First-principles data

## L12 CrPt$_3$, Li$_\text{Cr}$, 1 of 8 replaced
PBEsol+DMFT results
largest lasting moment of a d shell in the paramagnet: 3.600 μB
largest instantaneous moment of a d shell: 3.824 μB

## trigonal CN$_6$Ta$_5$W$_2$ (P3m1, no. 156), O$_\text{N}$ (site 3 of 6), doped with 4.17% oxygen
HSE results
density of states within about 0.4 eV of the Fermi level: 0.234 states/eV per atom